Computed values

rhombohedral CuPt2La in R-3m
functional: DFT (r2SCAN)
average Bader volume of La: 21.0 Å^3
average Bader volume of Pt: 23.1 Å^3
average Bader volume of Cu: 13.7 Å^3